| compound | space group | method | density of states at the Fermi level [per eV per atom] |
|---|---|---|---|
| Ca4IrO6 | R-3c, rhombohedral | DFT (r2SCAN) | 0.074 |
| HfNb2Si2 | P4/mbm, tetragonal | DFT (r2SCAN) | 0.21 |
| Ni3Zn5 | I4/mmm, tetragonal | DFT (r2SCAN) | 0.35 |
| Ta2Nb2Pd | I4/mmm, tetragonal | DFT (r2SCAN) | 0.79 |
| Cu2GaSe2S | Cc, monoclinic | DFT (r2SCAN) | 0.48 |
| NaYbS2 | R-3m, rhombohedral | DFT (r2SCAN) | 0.47 |
| Mg3Pd2Ga9 | Immm, orthorhombic | DFT (r2SCAN) | 0.22 |
| Nb2Mo8Mn | C2/m, monoclinic | DFT (r2SCAN) | 0.66 |
| Hf4GaPN2 | P-6m2, hexagonal | DFT (r2SCAN) | 0.30 |
| CaPtP | I41md | DFT (r2SCAN) | 0.31 |
| CuAu12Zn7 | R-3, rhombohedral | DFT (r2SCAN) | 0.25 |
| Cu12Au3Ga | P4/mmm, tetragonal | DFT (r2SCAN) | 0.29 |
| La2MgIr3Al4 | P-4m2, tetragonal | DFT (r2SCAN) | 0.74 |
| La5Pt4Au | Immm, orthorhombic | DFT (r2SCAN) | 0.49 |
| Ti4Ta2Si3C3 | C2/c | DFT (r2SCAN) | 0.35 |
| PrRhIn5 | P4/mmm, tetragonal | DFT (r2SCAN) | 0.26 |